According to HSE06@PBE, thallous fluoride (space group Fm-3m, #225) has a computed band gap of 3.28 eV.
At the HSE06 level, strontium orthovanadate (space group R-3m, #166) (+2.4% uniaxial strain along [0001], other dimensions held) shows a computed band gap of 5.19 eV. When unstrained Sr3V2O8 (rhombohedral, R-3m) is measured, the optical gap is 3.85 eV (fundamental absorption boundary, optical absorption).
According to PBEsol, CrMoN2 (space group P3m1, #156) (on the lattice of WMoN2) has a computed band gap of 0.00 eV.
According to LDA, GaAlNP (space group P3m1, #156) (+3% uniaxial strain along [0001]) has a computed band gap of 0.00 eV.
At the PBE level, Li2ClF (space group P4/mmm, #123) (+3% uniaxial strain along [100]) shows a computed band gap of 6.51 eV.
At the LDA level, TiMo (space group C2/m, #12) (+0.75% uniaxial strain along [001]) shows a computed band gap of 0.00 eV.
According to r²SCAN, SnPbGe2 (space group Pmm2, #25) (+1.5% shear strain between [010] and [100]) has a computed band gap of 0.00 eV.
At the r²SCAN level, GaAlSe3 (space group C2/m, #12) shows a computed band gap of 0.79 eV.